First-principles data

interstitial O near the a-SiO2/a-InGaZnO4 interface, 2.9 Å into the amorphous InGaZnO4 from interface 2, bonded to 2 O + 1 Zn at charge +2, bonded to 1 In + 1 Si + 2 Zn at charge -2 by TASK (remark: one site in one model; a metastable level in HSE06; the glass itself may hold the carrier; includes a wider rearrangement of the stack; not converged with the cell's size; an unsure charge correction; its depth differs with its charge; the same calculation in HSE06 missed its lab check) => (-1/-2) charge transition level above the VBM of amorphous InGaZnO4 0.58 eV
an O vacancy with added H near the interface of amorphous Al2O3 on amorphous InGaZnO4, 2.0 Å into the amorphous Al2O3 from interface 1 by TASK (remark: one site in one model; one charge is only metastable; the passivant doesn't stay bonded at the defect; includes a wider rearrangement of the stack; its depth differs with its charge; the same calculation in HSE06 missed its lab check) => (+3/+2) charge transition level above the VBM of amorphous InGaZnO4 4.26 eV